Simulation summary

reaction N2H4* → 2 NH2* on Ru(0001) precovered with 1.3 (EtCp) per nm², supercell area of 1.59 nm²
functional: rev-vdW-DF2
length of the breaking N-N bond at the TS: 1.86 Å
magnitude of the imaginary frequency at the transition state in the rigid-slab approximation: 413 1/cm
Bader charge on the adsorbate in the transition state (net): -0.13 e
ZPE correction to Ea,fwd: -0.10 eV

elementary step CH3N(CH2)NH2* + * → CH3NCH2* + NH2* on Mo(110)
functional: rev-vdW-DF2
length of the breaking N-N bond at the TS: 1.81 Å
magnitude of the imaginary frequency at the transition state in the rigid-slab approximation: 559 1/cm
Bader charge on the adsorbate in the transition state (net): -0.67 e
ZPE correction to Ea,fwd: -0.10 eV